Calculated properties

Q: What does PBEsol give for a ruthenium dopant on an iron site (RuFe) in Al₂Fe₃Ge (space group P6₃/mmc) (1 of 18 replaced)?
A: The substitutional energy is 0.26 eV.

Q: What does HSE06 give for Tc₂RbCsF₁₂ (space group R-3m)?
A: The calculated Eg is 1.24 eV.